Calculated properties

Crystal, Space group, Functional, Result
MgLaZn2In, I-4m2, DFT-LDA, E_f -0.39 eV/atom
Sr4SiGeO8, F222, GGA-PBEsol, calculated bandgap 3.65 eV